ScLiSe$_2$ [P3m1, #156] by HSE06 hybrid DFT => mean atomic volume 22.4 Å3/atom